compound, space group, case, method, remark, result
a-InGaO (In:Ga = 2:1), -, "In atom (bonded to 6 O; 2.78 Å from the defect) at interstitial H (charge +1; as a hydroxyl; nearest metals In at 2.6 Å, In at 2.8 Å, In at 2.8 Å, Ga at 3.3 Å and In at 3.6 Å)", r2SCAN meta-GGA, "such values missed their lab check, which had only other elements; a learned potential made the glass; the sign means little, as η is near 1", quadrupole coupling C_Q of ¹¹⁵In -238 MHz; field-gradient asymmetry η 0.94
4H-SiC, P63mc, "S on C's site next to interstitial C, 4H polytype, charge +1, spin 1/2, on the hexagonal site of C, about C1 symmetry, nucleus: C with 1 C at 1.42 Å and 3 Si at 1.81 to 1.87 Å, 1.42 Å from the atom with the most spin", PBEsol on HSE06 geometries, -, isotropic ¹³C hyperfine coupling a -5.24 MHz; axial ¹³C hyperfine coupling b (A∥ = a + 2b) 8.34 MHz; net spin on the atom (in its Voronoi cell) 0.091 electrons
an extra Mo atom in amorphous ZrSiO4, -, "charge +1, Fermi level at mid-gap, mean over cells' lowest sites", HSE06 on r2SCAN geometries, not checked against measurements; a learned potential made the glass, solution energy (against a free Mo atom) -3.11 eV
clean rutile GeO2(110), -, "ordered monolayer of the carboxylic acid C9H18O2 (R-COOH → RCOO* + H*, R = octyl, H* on a surface anion), coverage 3.74 molecules nm⁻², 2 per surface cell", rev-vdW-DF2, not checked against measurements; sensitive to the slab's thickness, "reaction energy per molecule (from the uncoated surface and the gas, negative if favourable) -2.52 eV; reaction energy per area (from the uncoated surface and the gas, negative if favourable) -9.4 eV/nm²"
Ni3Si, Pm-3m, "interstitial Cl, another low site, Cl next to 6 Ni and 2 Si, host Ni displaced off the lattice sites, 1.24 Å from the nearest ideal Ni site", r2SCAN meta-GGA, -, Bader charge of Cl -0.72 e; Bader volume of Cl 12.6 Å³
near-interface oxygen vacancy in a-La2O3/a-HfO2, -, "interface 1, depth 5.4 Å into a-HfO2, 3 hafnium neighbors", HISS, one site in one model; a metastable level in HSE06; the glass itself may hold the carrier; the carrier is trapped on other atoms nearby; the same calculation in HSE06 missed its lab check, transition level above valence band of amorphous La2O3 (0/-1) 5.07 eV
α-GaN, -, "calcium–scandium defect pair (Ca_Ga–Sc_Ga), charge +1, spin 1, about Cs symmetry, nucleus: Sc with 4 N at 2.02 to 2.08 Å, part of the defect, 4.84 Å from the atom with the most spin", HSE06 hybrid DFT, transition-metal guests' couplings missed their lab check, isotropic ⁴⁵Sc hyperfine coupling a -0.19 MHz; axial ⁴⁵Sc hyperfine coupling b (A∥ = a + 2b) -0.09 MHz
rutile SnO2, P4_2/mnm, "gallium–niobium defect pair (Ga_Sn–Nb_Sn), charge +1, spin 1/2, about Cs symmetry, nucleus: Sn with 6 O at 2.02 to 2.21 Å, 2.21 Å from the atom with the most spin, mean of 2 alike", HSE06 hybrid DFT, the isotropic part lacks core polarization, isotropic ¹¹⁹Sn hyperfine coupling a 104 MHz; axial ¹¹⁹Sn hyperfine coupling b (A∥ = a + 2b) 5.41 MHz
"amorphous mixed oxide of indium, gallium and zinc in the atomic proportions 2:1:3", -, "H atom (neighbours Zn at 1.76 Å (which has 3 O), In at 1.84 Å (4 O); nearest O at 2.79 and 2.80 Å) at an O vacancy holding one H (charge +1; as H on metal; the missing O was bonded to 2 In and 2 Zn; nearest metals Zn at 1.8 Å, In at 2.0 Å, In at 2.5 Å, Zn at 2.7 Å and In at 3.5 Å)", HSE06 on r2SCAN geometries, "such values missed their lab check, which had only other elements; a learned potential made the glass", quadrupole coupling C_Q of ²H 0.077 MHz; field-gradient asymmetry η 0.01
gas-phase conversion of TiH2Cl2 to TiH3Cl via protonolysis by H2 with release of HCl, -, -, collision-limit rate theory on r2SCAN-D4//ωB97X-D3(BJ), "the same calculation in ωB97M-V missed its lab check on rates; no saddle was found, and the real rate may be far lower", "log10 of an upper bound on the rate constant in cm³ molecule⁻¹ s⁻¹ (100 °C, high-pressure limit) -37.7; log10 of an upper bound on the rate constant in cm³ molecule⁻¹ s⁻¹ (200 °C, high-pressure limit) -31.5; log10 of an upper bound on the rate constant in cm³ molecule⁻¹ s⁻¹ (300 °C, high-pressure limit) -27.4; log10 of an upper bound on the rate constant in cm³ molecule⁻¹ s⁻¹ (400 °C, high-pressure limit) -24.6"
beta-Ga2O3, -, "beryllium–fluorine defect pair (Be_Ga–F_O), charge 0, on the Ga site with 4 O at 1.84 to 1.87 Å and the O site with 3 Ga at 1.84 to 1.94 Å, atom: Be with 3 O at 1.57 to 1.61 Å, part of the defect", r2SCAN meta-GGA, -, Bader charge of Be (ground state) 1.74 e
B1 MgO, -, "nitrogen substituting for oxygen, charge +4, Cs symmetry, local vibrational mode: the 3rd highest of 4, mainly a stretch of Mg-N", PBEsol at r2SCAN's lattice, "its lab check passed, but had no case like this; may lie within the host's longitudinal optical band", harmonic wavenumber 719 cm-1
reaction Ru(cymene)(tmm)* → Ru(cyclo[C(C(CH3)2)CHCHC(CH3)CHCH])(tmm)* + H* on Ru(0001) precovered with 7.5 O per nm², -, "1.59 nm² cell, cymene: p-cymene, tmm: trimethylenemethane", optB88-vdW//rev-vdW-DF2, "the same calculation in rev-vdW-DF2 missed its lab check on clean surfaces' barriers; the barrier may be too high, as the path starts above the reactants' lowest state; any barrier to entering the layer is left out", energy of the transition state relative to the gas-phase reactant -0.29 eV
AbA BaB AcA BaB AbA polytype of 5-layer WS2, -, "stacking listed bottom to top, anions in uppercase", rev-vdW-DF2, not checked against measurements; this method probably binds layers somewhat too strongly, interlayer binding energy (per interface) 22.71 meV/Å²
ZnF2(101), -, "reaction Zn* + 2 F* + 2 Hacac(g) → Zn vacancy + Zn(acac)2(g) + 2 HF(g) at a top Zn atom (originally bonded to 5 F), surface unit cell of 1.32 nm²", r2SCAN+rVV10, this method missed its lab check on which materials etch, overall reaction energy per atom removed 2.62 eV
Se-substituted N dangling bond with two Si back-bonds near the Si3N4/polar GaN interfaces, -, "interface 2, GaN (000-1) (N face)/amorphous Si3N4, d = 2.5 Å into the Si3N4", HISS, one site in one model; not checked against measurements, passivation reaction energy (negative if exothermic) exchanging atoms with trigonal Se and N2 molecules (Fermi level at mid-gap of GaN) -1.17 eV